Calculated properties

| compound | space group | theory | theoretical energy gap [eV] |
|---|---|---|---|
| Ti₂MoRuN₄ (titanium molybdenum ruthenium nitride) | P6̄m2, no. 187 | r2SCAN-L | 0.0 |